Crystal	Space group	Method	Polycrystalline Poisson's ratio ν (Hill average)	Polycrystalline longitudinal elastic wave velocity vl [km s⁻¹]	vt (polycrystal) [km s⁻¹]	θD from elastic constants [K]	observed
rock-salt SnTe	Fm-3m	DFT (PBEsol)	0.228	3.684	2.186	229.5	Poisson's ratio = 0.3 (ultrasonic pulse echo), longitudinal speed of sound = 3005 m/s, transverse speed of sound = 1838 m/s, Debye temperature = 132 K (cubic)